Computed values

Ti-Ta-Nb-Rh compound TiTaNbRh in F-43m, cubic
functional: r²SCAN
remark: doubtful: two programs disagree under PBEsol
resistivity ρ at 300 K: 26.9 uOhm cm